| crystal | symmetry | case | theory | remark | result |
|---|---|---|---|---|---|
| Ti3Si5Ge | C2, no. 5 | - | r2SCAN meta-GGA | - | electronic density of states near the Fermi level (within about 0.2 eV) 0.390 states/eV per atom; modulus of rigidity (Hill average) 124.1 GPa; E_Hill 290.2 GPa; Poisson's ratio (Voigt–Reuss–Hill average) 0.169; aggregate compressional wave velocity VP 8.223 km s⁻¹; polycrystalline transverse sound velocity 5.190 km s⁻¹ |
| ordered Sn0.5Ge0.25Si0.25 | R-3m, no. 166 | +1.2% isotropic strain within the (11-20) plane | DFT (PBEsol) | - | electronic density of states near the Fermi level (within about 0.2 eV) 0.160 states/eV per atom; avg. in-plane stress (+ = tension) 1.254 GPa |
| LiMgNiPb | F-43m, no. 216 | - | DFT (PBEsol) | - | electronic density of states near the Fermi level (within about 0.2 eV) 0.336 states/eV per atom; average electron speed at the Fermi level 7.718 10⁵ m/s; modulus of rigidity (Hill average) 39.83 GPa; E_Hill 100.1 GPa; elastic stiffness coefficient c11 98.38 GPa; elastic stiffness coefficient c12 53.73 GPa |
| Ta5Mn4Fe | P4/mmm | at 16 GPa | TPSS | - | electronic density of states near the Fermi level (within about 0.2 eV) 0.363 states/eV per atom; DOS spin polarization near EF 39.18 %; max. atomic spin moment ms 0.822 μB |
| V2RuNi2Si4 | P3m1, no. 156 | - | DFT (PBEsol) | - | electronic density of states near the Fermi level (within about 0.2 eV) 0.754 states/eV per atom; DOS spin polarization near EF 14.18 %; max. atomic spin moment ms 0.517 μB; magnetocrystalline anisotropy energy (positive for an easy axis) -0.018 meV/atom; magneto-crystalline anisotropy energy (MAE) per volume (positive values favour an easy axis) -0.209 MJ/m³; element-resolved orbital moment for the most magnetic element -0.011 μB |
| Fe6CoPt2Ni | P4mm, no. 99 | pressurized to 2.5 GPa | r2SCAN meta-GGA | - | electronic density of states near the Fermi level (within about 0.2 eV) 0.620 states/eV per atom; DOS spin polarization near EF -58.71 %; max. atomic spin moment ms 3.271 μB |
| ordered AsSbSe1.5Te1.5 | Pm, no. 6 | - | r2SCAN meta-GGA | - | electronic density of states near the Fermi level (within about 0.2 eV) 0.119 states/eV per atom |
| TiRuPt2Si5 | P3m1, no. 156 | - | optB86b-vdW | - | electronic density of states near the Fermi level (within about 0.2 eV) 0.367 states/eV per atom |
| Mn2RuAuSb2 | P-4m2 | +2% uniaxial strain along [110] | DFT (PBEsol) | - | electronic density of states near the Fermi level (within about 0.2 eV) 0.510 states/eV per atom; DOS spin polarization near EF 53.98 %; max. atomic spin moment ms 3.591 μB; strain energy 1.350 meV/atom; stress along the uniaxial loading direction (positive for tension) 1.138 GPa |
| LiSmPd2P2 | P-3m1, no. 164 | -2.4% [1-100] uniaxial strain | PBEsol+SOC | - | electronic density of states near the Fermi level (within about 0.2 eV) 1.704 states/eV per atom; max. atomic spin moment ms 5.269 μB; maximum on-site orbital magnetic moment (absolute value) 1.923 μB |
| Zr2PtCo3Si4 | P-4m2, no. 115 | - | DFT (PBEsol) | - | electronic density of states near the Fermi level (within about 0.2 eV) 0.490 states/eV per atom; modulus of rigidity (Hill average) 87.75 GPa; E_Hill 230.1 GPa; elastic stiffness coefficient c11 304.1 GPa; elastic stiffness coefficient c12 131.9 GPa; elastic stiffness coefficient c13 159.6 GPa |
| Hf3Rh2AuAl3 | P-62m, no. 189 | - | r2SCAN meta-GGA | - | electronic density of states near the Fermi level (within about 0.2 eV) 0.271 states/eV per atom |
| BaRhSO6 | P312, no. 149 | +0.75% [0001]/[11-20] shear strain | DFT (PBEsol) | - | electronic density of states near the Fermi level (within about 0.2 eV) 0.542 states/eV per atom; DOS spin polarization near EF -53.87 %; max. atomic spin moment ms 0.496 μB; strain energy 0.085 meV/atom; shear stress 0.263 GPa |
| ordered CoGa0.8Al0.2 | P4/mmm, no. 123 | - | HSE06 hybrid DFT | doubtful: the average over energy may be far from the value at the Fermi level itself, and can even change the other way | electronic density of states near the Fermi level (within about 0.2 eV) 0.266 states/eV per atom |
| VReSe3Te | Pm, no. 6 | -1% isotropic strain within the (001) plane | vdW-DF | - | electronic density of states near the Fermi level (within about 0.2 eV) 0.389 states/eV per atom |
| CaLa2RhO6 | R-3 | -0.75% biaxial strain in the (0001) plane | DFT (PBEsol) | doubtful: the average over energy may be far from the value at the Fermi level itself, and can even change the other way | electronic density of states near the Fermi level (within about 0.2 eV) 0.534 states/eV per atom |
| Ba2Pt2Au2BiAsSb2 | Pm, no. 6 | - | DFT-LDA | - | electronic density of states near the Fermi level (within about 0.2 eV) 0.341 states/eV per atom |
| BaCu2O3 | Cmmm, no. 65 | +0.5% isotropic strain within the (001) plane | r2SCAN meta-GGA | - | electronic density of states near the Fermi level (within about 0.2 eV) 0.297 states/eV per atom; strain energy 0.616 meV/atom; avg. in-plane stress (+ = tension) 1.577 GPa |
| CoNiGe2Si2 | R3m, no. 160 | +3% isotropic strain within the (0001) plane | DFT (PBEsol) | - | electronic density of states near the Fermi level (within about 0.2 eV) 0.276 states/eV per atom; strain energy 19.76 meV/atom; avg. in-plane stress (+ = tension) 7.485 GPa |
| Cu2Ni3Sn2 | Cm | +4.5% shear strain between [100] and [010] | HSE06 hybrid DFT | - | electronic density of states near the Fermi level (within about 0.2 eV) 0.440 states/eV per atom; strain energy 1.772 meV/atom; shear stress 0.876 GPa |
| Ti3Mo | Immm, no. 71 | - | DFT (PBEsol) | - | electronic density of states near the Fermi level (within about 0.2 eV) 1.357 states/eV per atom; average electron speed at the Fermi level 2.747 10⁵ m/s |
| Ba2AuCuAs2 | P-6m2, no. 187 | pressurized to 4 GPa | DFT-LDA | - | electronic density of states near the Fermi level (within about 0.2 eV) 0.110 states/eV per atom |
| Lu3SnC | Pm-3m, no. 221 | - | DFT-LDA | - | electronic density of states near the Fermi level (within about 0.2 eV) 0.372 states/eV per atom |
| Fe5Sn | P-3m1 | - | PBEsol+SOC | - | electronic density of states near the Fermi level (within about 0.2 eV) 0.798 states/eV per atom; max. atomic spin moment ms 2.428 μB; maximum on-site orbital magnetic moment (absolute value) 0.069 μB |